* TiN in Fm-3m, cleavage through a sheet of Ni on Ti sites in the (100) plane, 2.79 Ni per nm² or 1 per 4 primitive cells of the plane, neutral cell, cut between atomic planes 2.12 Å apart, with Ti and N outermost on both sides, with Ni on the relaxed surface after cleaving: r2SCAN Bader charge of Ni 0.59 e, shortest Ni-N distance 1.899 Å, height of Ni above the outermost host atom -0.21 Å
* aqueous cleavage of the Si-Si bond of SiH(OH)-Si on an edge of a ten-atom cage cut from silicon and capped with H, as on a (100) face (a cluster model of silicon) by acid hydrolysis with H3O⁺, reactants plus 3 explicit H2O, etchant conc. 1 M, direct non-adduct route: PBE0-D3(BJ)/SMD//B3LYP-D4 (remark: this method missed its lab check; in ωB97M-V/SMD it lies below a neighboring minimum, so is no barrier from that side; probably too high, as the hydronium must stay beside the bond) Gibbs energy of the second transition state relative to the separated reactants (2 H transfers, 25 °C) 115.5 kJ/mol
* (111)A-oriented GaAs with a clean 2×2 surface, reaction P2(g) → P2* (adsorption of a growth species), surface cell area 1.66 nm²: RPBE//r²SCAN+rVV10 (remark: not checked against measurements) adsorption energy (negative if bound) -0.18 eV
* amorphous InGaZnO4 with 6.9 OH per nm², band of the O-H stretch of hydrogen-bonded OH bonded to Al and In (one mode per cell) at the reacting site before the step O-AlCl2* + H2O → O-AlCl(OH)* + HCl (earlier: AlCl3 monomer binds at O-H and loses Cl as HCl), 1.2 nm² cell: r²SCAN+rVV10 (remark: one small patch, and a learned potential made the glass) mean length of the stretching bonds 0.999 Å, Cartesian force constant between the bond's two atoms (along the bond) 32.6 eV/Å², hydrogen-bond length from H to O 1.63 Å
* amorphous indium-zinc oxide (5:1 In:Zn), O atom (bonded to 4 In; 3.89 Å from the defect) at an O vacancy holding two H (charge 0; as two H on metals; the missing O was bonded to 3 In; nearest metals In at 1.8 Å, In at 2.3 Å, In at 2.4 Å, In at 3.1 Å and In at 3.3 Å): HSE06 on r²SCAN geometries (remark: such values missed their lab check; a learned potential made the glass) quadrupole coupling C_Q of ¹⁷O 2.54 MHz
* GaN (P63mc) with Zr on 2.78% of the Ga sites (1.2×10²¹ cm⁻³), periodic array of neutral dopants, at the undoped r2SCAN lattice, no spin-orbit coupling: HSE06 on r²SCAN geometries (remark: not checked against measurements) Fermi level above the conduction band edge (undoped host with as many electrons in rigid bands) 1.329 eV, density of states at the Fermi level (undoped host with as many electrons in rigid bands) 2e+21 per eV per cm³
* Si-doped InAlP2 (P-4m2, 3.12% of In sites substituted, 3.4×10²⁰ cm⁻³), ordered alloy, neutral dopants in a periodic supercell, undoped r2SCAN lattice parameters, without SOC: LAK on r²SCAN geometries (remark: not checked against measurements; the sampled k-points may miss some valleys) Fermi level above the conduction band edge (undoped host with as many electrons in jellium) 0.171 eV
* alpha-cristobalite SiO2 (101) surface carrying 4.9 × 10¹⁴ single silanols/cm², band of the O-H stretch of OH bonded to Hf and Si (one mode per cell) at the reacting site before the step O-Hf(NEtMe)(OH)2* + H2O → O-Hf(OH)3* + HNEtMe (earlier: Hf(NEtMe)4 binds at O-H and loses NEtMe as HNEtMe, then H2O replaces the grafted group's NEtMe with OH, releasing HNEtMe (twice)), 1.6 nm² supercell: r²SCAN+rVV10 mean length of the stretching bonds 0.968 Å, Cartesian force constant between the bond's two atoms (along the bond) 46.8 eV/Å²
* a-Ga2O3, Ga atom (neighbours O at 1.90, 1.92, 1.95 and 2.07 Å; H at 1.60 Å; nearest metal Ga at 2.95 Å; 1.6 Å from the defect) at interstitial H (charge -1; as H on metal; nearest metals Ga at 1.6 Å, Ga at 2.3 Å, Ga at 3.0 Å, Ga at 3.1 Å and Ga at 3.2 Å): LAK on r²SCAN geometries (remark: such values missed their lab check; a learned potential made the glass; usually not the lowest form at this charge) quadrupole coupling C_Q of ⁷¹Ga -19.3 MHz, field-gradient asymmetry η 0.65
* AlIr in Pm-3m, vacancy-mediated migration of magnesium, substituting for Al, as a complex with a vacant Al site: r2SCAN (remark: this method missed its lab check; the ideal crystal is unstable in this method) activation energy of diffusion at a fixed vacancy concentration 2.92 eV
* elementary step Al(CH3)2Cl* → Al(CH3)Cl* + CH3* on NiAl(110) (Al/Ni termination) precovered with 2.4 acetylacetonate per nm², 1.64 nm² cell, acac: acetylacetonate: harmonic transition-state theory on RPBE//rev-vdW-DF2 (remark: the saddle has no imaginary mode on a rigid slab; may be too fast, as any rise to the separated fragments isn't counted) log10 of the reaction probability per collision from the gas (300 °C, if the layer doesn't block it) -17.7
* amorphous HfO2 with 6.7 OH per nm², Cl atom (in Cl5W; bonded to W; Cl-W 2.34 Å) of reacted WCl6 (split into Cl5W (on Hf and O) and Cl (on Hf)), coverage 0.84 per nm²: r²SCAN on r²SCAN+rVV10 geometries (remark: one small patch, and a learned potential made the glass; other products may be lower) Bader charge of Cl (ground state) -0.51 e
* tantalum disilicide (TaSi2) in P6222, vacancy-mediated migration of yttrium, substituting for Ta, as a complex with a vacant Ta site: PBEsol on r²SCAN geometries (remark: not checked against measurements) solute-vacancy binding energy (positive if they attract) 0.22 eV
* silicon (Si), oxygen–fluorine complex (O_{i}–F_{i}), M_tot = 1 μ_B at q = 0, M_tot = 0 μ_B at q = -1, metastable state at q = -1: HSE06 (remark: one charge is never the lowest (negative U); one charge would lose its carrier to a band; such values missed their lab check) emission width at 0 K (hole capture at charge -1) 0.15 eV
* an O vacancy with added 2 H near the interface of amorphous HfO2 on amorphous Al2O3, 0.1 Å into the amorphous Al2O3 from interface 1: TASK (remark: one site in one model; a nearby site is lower; a lower state of another sort isn't counted; the same calculation in HSE06 missed its lab check) transition level above valence band of amorphous HfO2 (+2/0) 2.93 eV
* reaction cyclo[C(CHCH2)CHCHCHCH]* → cyclo[C(CCH2)CHCHCHCH]* + H* on Ni-terminated δ-Ni2Si(100) (axes b < a < c) precovered with 15.3 Si per nm², 1.05 nm² surface supercell: optB88-vdW//rev-vdW-DF2 (remark: not checked against measurements; the surface itself rearranges) reaction energy (each species adsorbed separately) 0.36 eV
* amorphous indium-zinc oxide (1:2 In:Zn), Zn atom (bonded to 4 O; 3.44 Å from the defect) at interstitial H (charge -1; as H on metal; nearest metals Zn at 1.6 Å, Zn at 1.8 Å, Zn at 2.5 Å, In at 2.9 Å and Zn at 3.3 Å): r2SCAN (remark: not checked against measurements; a learned potential made the glass; usually not the lowest form at this charge; without the cell's charged background, about 0.2 eV higher per unit of positive charge; with the core hole its sign may differ) initial-state Zn 1s binding-energy shift (relative to its element's mean in the defect-free film) -0.09 eV, initial-state Zn 1s binding-energy shift (relative to the same atom without the defect) 0.09 eV
* Mg segregated at the Σ9 (114)[1-10] symmetric tilt grain boundary in fcc Rh, solute swapped for a Rh atom 1.1 Å from the plane of the boundary, one per 1.23 nm² of boundary area: r2SCAN (remark: this method missed its lab check) segregation energy from a substitutional site in bulk Rh (negative if bound) -0.30 eV
* substrate-free Hf0.5Zr0.5O2 film 6 cation layers thick, cut parallel to the (-111) plane of the monoclinic P21/c crystal, Hf/Zr alternating plane by plane, clean surfaces, 2 substitutional Sm at Hf sites with 1 O vacancy in a 44 Å² lateral cell, dopants in the second cation layer from the surface: one-shot HSE06 on r²SCAN+rVV10 orbitals and geometries (remark: the same calculation in r2SCAN+rVV10 missed its lab check; includes a move of the O vacancy to the surface) segregation energy from the film's middle (negative if favorable) -0.492 eV per Sm
* amorphous In-Ga oxide (In:Ga = 2:1), O atom (bonded to 4 In; 2.93 Å from the defect) at an O vacancy (charge +2; the missing O was bonded to 2 In and 1 Ga; nearest metals Ga at 2.0 Å, In at 2.2 Å, In at 2.6 Å, In at 3.0 Å and Ga at 3.4 Å): HSE06 on r²SCAN geometries (remark: such values missed their lab check; a learned potential made the glass; the sign means little, as η is near 1) quadrupole coupling C_Q of ¹⁷O -2.49 MHz
* m-ZrO2(-111) fluorinated to 18.0 F per nm², reaction Zr(NMe2)* + F* + HNMe2(g) → Zr(NMe2)2* + HF(g) at a top Zr atom (originally bonded to 6 F; already out on the surface, 6.4 Å from its lattice site), rebuilt surface, 1.33 nm² simulation cell: RPBE//r²SCAN+rVV10 (remark: not checked against measurements; includes a rearrangement of the surface; the surface has many rebuilt forms, and lower ones may exist; the surface is metastable, as it has a lower form) reaction energy of the ligand's uptake 1.37 eV
* reaction Ir(C2H4)2(acac)* → Ir(CH3C(O)CC(CH3)O)(C2H4)2* + H* on Ir(111) precovered with 5.0 C2H5 per nm², 1.61 nm² cell, acac: acetylacetonate: harmonic transition-state theory on optB88-vdW//rev-vdW-DF2 (remark: the same calculation in rev-vdW-DF2 missed its lab check on clean surfaces' barriers; the barrier may be far too high, as the top wasn't joined to the reactant; no saddle, as the path falls straight to the products; may be too fast, as any rise to the separated fragments isn't counted) log10 of the forward rate constant in s⁻¹ (200 °C) -19.0, log10 of the forward rate constant in s⁻¹ (300 °C) -14.0, log10 of the forward rate constant in s⁻¹ (400 °C) -10.5
* the gas-phase protolysis WHBr4 + H2 → WH2Br3 + HBr: PW6B95-D3(BJ)//ωB97X-D3(BJ) (remark: the same calculation in ωB97M-V missed its lab check on transition metals' reaction enthalpies; strong spin-orbit coupling is left out) reaction enthalpy at 298 K 80.5 kJ/mol
* short-circuited TiN(111)/wz-Al0.86B0.14N(0001)/TiN(111) heterostructure with each electrode terminated by its N plane, monodomain ordered-alloy slab of 8 cation planes, minority cations forming zigzag chains, NaCl-structure TiN strained to be commensurate with the slab: r²SCAN+rVV10 (remark: not checked against measurements) lower principal strain of the electrode to fit the film (positive if tensile) 1.4 %, higher principal strain of the electrode to fit the film (positive if tensile) 1.7 %
* amorphous mixed oxide of indium, gallium and zinc in the atomic proportions 5:1:6, O atom (bonded to 1 In, 1 Ga and 2 Zn; 3.16 Å from the defect) at an O vacancy holding one H (charge -1; as H on metal; the missing O was bonded to 1 In, 1 Ga and 2 Zn; nearest metals Ga at 1.5 Å, Zn at 1.9 Å, In at 2.0 Å, Zn at 2.7 Å and Zn at 2.8 Å): r2SCAN (remark: such values missed their lab check; a learned potential made the glass; it may ionize in a larger cell; metals trap two of the electrons, and in HSE06 such forms are almost never as stable as charge +1) quadrupole coupling C_Q of ¹⁷O -3.22 MHz, field-gradient asymmetry η 0.71
* clean Co(0001) surface, C atom (in C6H5S; bonded to H and 2 C, and to Co of the surface; C-C 1.43 to 1.44 Å, C-surface Co 2.04 Å; one of 2 alike) of reacted PhSH (split into C6H5S (on Co) and H (on Co)), θ = 1.19 nm⁻²: r²SCAN ΔSCF on r²SCAN+rVV10 geometries (remark: not checked against measurements; other products may be lower) core-level C 1s binding-energy shift (relative to C bonded to H and 2 C in gaseous PhSH, C-C 1.39 Å, the higher in binding energy of 2 such, after adding the adsorbate-free surface's work function) -1.06 eV, initial-state part of the C 1s shift (relative to C bonded to H and 2 C in gaseous PhSH, C-C 1.39 Å, the higher in binding energy of 2 such, after adding the adsorbate-free surface's work function) 1.81 eV, final-state (screening) part of the C 1s shift (relative to C bonded to H and 2 C in gaseous PhSH, C-C 1.39 Å, the higher in binding energy of 2 such, after adding the adsorbate-free surface's work function) -2.87 eV
* zinc(II) oxide (ZnO), tin–aluminum complex (Sn_{Zn}–Al_{Zn}), charge +1, Cs symmetry, atom: the defect's Al, with 4 O as neighbours: r2SCAN (remark: the structure may be metastable in r2SCAN) single-atom (Einstein) wavenumber (stiffest axis, with all other atoms held) 521 cm-1, single-atom (Einstein) wavenumber (middle axis, with all other atoms held) 510 cm-1, single-atom (Einstein) wavenumber (softest axis, with all other atoms held) 492 cm-1
* HCOOH* → HCO* + OH* on CO-precovered Ru(0001) (5.9 CO/nm²), 1.02 nm² surface supercell: harmonic transition-state theory on rev-vdW-DF2 (remark: this method missed its lab check on clean surfaces' barriers; an adsorbed state may be short-lived) log10 of the backward rate constant in s⁻¹ (300 °C, per site at unit coverages) 4.2
* reaction Co(iPr-amd)* → Co(CH3CH(CH3)NC(CH2)NCH(CH3)CH3)* + H* on Co/Si-terminated CoSi2(110), iPr-amd: N,N'-diisopropylacetamidinate: RPBE//rev-vdW-DF2 (remark: a much lower path may exist) activation barrier from the adsorbed reactant 1.98 eV
* hexagonal lanthana in P-3m1, copper incorporated on the lanthanum sublattice, charge -1, spin 1/2, about Cs symmetry, nucleus: La with 7 O at 2.35 to 2.77 Å, 3.31 Å from the atom with the most spin, mean of 2 alike: HSE06 (remark: hardly checked against measurements for such a metal; the isotropic part lacks core polarization) principal ¹³⁹La hyperfine value (smallest in size) -3.33 MHz, principal ¹³⁹La hyperfine value (middle in size) -5.29 MHz, principal ¹³⁹La hyperfine value (largest in size) -5.93 MHz
* conversion of surface-bound NiCl2 and Si(CH3)3 into surface-bound NiCl and SiCl(CH3)3 on Ni(111): rev-vdW-DF2 (remark: this method missed its lab check; only an estimate, as no saddle converged) activation barrier from the separately adsorbed reactants 1.59 eV
* clean, distorted cubic TaN(100) surface, surface Ta atom (bonded to 4 N, and to Cl of the adsorbate; 0.7 Å below the adsorbate-free surface's top heavy atom) beside reacted SiCl2 (split into ClSi (on N and Ta) and Cl (on Ta)), θ = 0.65 nm⁻²: r²SCAN ΔSCF on r²SCAN+rVV10 geometries (remark: its lab check passed, but had no case like this; the thin slab distorts; the surface is metastable, as it has a lower form; includes a rearrangement of the slab; the slab is probably too thin, so it may be 0.4 eV off; its calibration, in a metal, may not carry over; other products may be lower) core-level Ta 4f7/2 binding energy (from the Fermi level, calibrated to one measured line) 23.42 eV